Simulation summary

formula & space group & system & functional & remark & result & experimental value \\
\hline
PtSi$_2$P$_4$ & P2$_1$/c & - & r2SCAN+rVV10 & - & mass density 5.15 g cm⁻³; energy relative to competing phases 144 meV/atom; cohesive energy 4.57 eV/atom & - \\
LiHfMnH6 & F-43m, no. 216 & - & r²SCAN & - & shear modulus of elasticity 86 GPa; modulus of elasticity 208 GPa & - \\
CuMg3Ni2O6 & Cm & - & r2SCAN+U & - & formation enthalpy -2.0 eV/atom & - \\
Ni$_4$Pd$_{11}$ZnSe$_2$ & P4/mmm & - & r²SCAN & the magnetic order is undecided & max. atomic moment 1.16 μB; net magnetization 0.21 T & - \\
Li$_6$TiSi & P4/nmm & - & r²SCAN & - & mass density 1.39 g cm⁻³; energy relative to competing phases 77 meV/atom; cohesive energy 2.50 eV/atom; electronic DOS g(E$_F$) 0.34 per eV per atom & - \\
CaAuAs & P6$_3$/mmc & - & r2SCAN+rVV10 & - & formation enthalpy -1.0 eV/atom & - \\
Bi$_6$Po$_2$Te$_4$Se$_3$ & P$\bar{3}$m1 & - & r2SCAN+D4 & - & mass density 7.96 g cm⁻³; energy relative to competing phases 0 meV/atom & - \\
NbO2 & P-421m & no spin & r²SCAN & - & mass density 5.89 g cm⁻³; cohesive energy 6.79 eV/atom & NbO2 (tetragonal, I41/a): density 5.9 g/cm³ (theoretical density), cohesive energy 6.9272 eV per atom (0 K) \\
Mn$_2$ZnC & P4/nmm & - & PBEsol+DMFT at 600 K with a fixed double counting, paramagnetic & - & energy gap from paramagnetic DMFT 0.0 eV; DMFT instantaneous local magnetic moment 3.2 μB; long-lived local magnetic moment (DMFT) 2.88 μB & - \\
Co$_2$PtS$_3$ & P4$_2$/mmc & - & r2SCAN+rVV10 & - & max. atomic moment 2.08 μB; net magnetization 0.00 T; energy of the lowest non-ferromagnetic order relative to the ferromagnetic state -169 meV per magnetic atom & - \\
MgMoF$_8$ & P$\bar{1}$ & - & r2SCAN+rVV10 & - & calculated E$_g$^dir 3.89 eV & - \\
SrV$_3$NSe$_4$ & Amm2 & - & r²SCAN & - & net magnetization 0.0 μB per atom & - \\
tin monocarbide & R$\bar{3}$ & - & r2SCAN+rVV10 & - & average volume per atom 19 A^3/atom & - \\
Li$_2$AgAsS$_4$ & I$\bar{4}$ & - & r²SCAN & - & formation enthalpy -0.7 eV/atom & - \\
Bi$_2$TeSe$_5$ & P2$_1$/m & - & r2SCAN+rVV10 & - & formation enthalpy -0.2 eV/atom & - \\
LiAgGeO$_2$ & I$\bar{4}$ & - & r²SCAN & - & calculated E$_g$^dir 2.11 eV & - \\
TmFePd$_6$ & Fm$\bar{3}$m & (110) facet & r²SCAN & - & E$_{surf}$ 1.7 J m-2 & - \\
LaCuAl$_3$ & I4mm & - & PBEsol & - & formation enthalpy -0.5 eV/atom & - \\
Ni$_2$CoSe$_6$ & Pbca & - & r²SCAN & - & max. atomic moment 1.25 μB; net magnetization 0.00 T; Fermi-level spin polarization magnitude 0.00 %; energy of the lowest non-ferromagnetic order relative to the ferromagnetic state -71 meV per magnetic atom & - \\
MoFe$_3$Al$_6$Si$_2$ & R$\bar{3}$m & - & r²SCAN & - & max. atomic moment 1.64 μB; net magnetization 0.00 T; Fermi-level spin polarization magnitude 0.00 %; energy of the lowest non-ferromagnetic order relative to the ferromagnetic state -87 meV per magnetic atom & - \\
MnPoO$_3$ & Pnma & - & r2SCAN+U with spin-orbit coupling & - & canting angle of the magnetic moments 1.72 degrees; weak ferromagnetic component of the moment per magnetic ion 0.144 μB & - \\
CuMgMnPtSe$_4$ & P3m1 & - & r2SCAN+rVV10 & - & net magnetization 0.0 μB per atom & - \\
SrCaSc$_2$O$_5$ & P2$_1$/m & - & r²SCAN & - & formation enthalpy -3.5 eV/atom & - \\
Ge$_2$SeS & P2$_1$/m & - & rev-vdW-DF2 & - & average volume per atom 22 A^3/atom & - \\
CuNi$_4$Se$_5$ & Cmc2$_1$ & - & r2SCAN+rVV10 & - & mass density 6.90 g cm⁻³; energy relative to competing phases 14 meV/atom; cohesive energy 4.05 eV/atom; electronic DOS g(E$_F$) 0.42 per eV per atom & - \\
SrCr3Ga5 & P4/nmm & - & r²SCAN & - & max. atomic moment 3.42 μB; energy of the lowest non-ferromagnetic order relative to the ferromagnetic state -186 meV per magnetic atom & - \\
LaSc$_2$N$_3$ & P6$_3$/mmc & - & r²SCAN & - & net magnetization 0.0 μB per atom & - \\
MnRuO$_3$(SO$_4$) & C222$_1$ & - & r2SCAN+U+rVV10 & - & mass density 4.03 g cm⁻³; energy relative to competing phases 154 meV/atom & - \\
AgTiNbO$_5$ & I4/mmm & - & r²SCAN & - & mass density 4.80 g cm⁻³; energy relative to competing phases 137 meV/atom; cohesive energy 5.94 eV/atom & - \\
calcium pernitride & Cmcm & - & r²SCAN & - & formation enthalpy -0.6 eV/atom & - \\
Cu$_4$(SO$_4$)Te & P$\bar{1}$ & - & r2SCAN+rVV10 & - & mass density 5.86 g cm⁻³; energy relative to competing phases 65 meV/atom; cohesive energy 4.06 eV/atom; electronic DOS g(E$_F$) 0.16 per eV per atom & - \\
AgFeO(SeO$_3$) & Pbca & - & r2SCAN+U+rVV10 & - & calculated VBM–CBM gap 2.1 eV & - \\